Simulation summary

Q: What does r2SCAN-L give for Ga2InAsSb2 [#44]?
A: The average volume per atom is 29.0 Å^3/atom.

Q: What does vdW-DF-C09 give for Cd6SSe4Te [#156]?
A: The average volume per atom is 28.3 Å^3/atom.

Q: What does DFT (PBEsol) give for Al3P2As [Imm2]?
A: The average volume per atom is 21.2 Å^3/atom.

Task: estimate the HSE06 hybrid DFT result for MgHg2Zn3Te6 (magnesium mercury zinc telluride) [#156] (-3.6% uniaxial strain along [0001]).
Answer: average volume per atom 31.4 Å^3/atom